DFT results

formula	system	functional	log10 of the forward rate constant in s⁻¹ (200 °C)	log10 of the forward rate constant in s⁻¹ (300 °C)	log10 of the forward rate constant in s⁻¹ (400 °C)	log10 of the backward rate constant in s⁻¹ (300 °C, per site at unit coverages)	log10 of the reaction probability per collision from the gas (300 °C, if the layer doesn't block it)
the reaction N2O* → NO* + N* on Ru(0001) precovered with 1.9 (Cp) per nm²	1.59 nm² cell	harmonic transition-state theory on RPBE//rev-vdW-DF2	11.8	12.0	12.1	-5.9	-1.9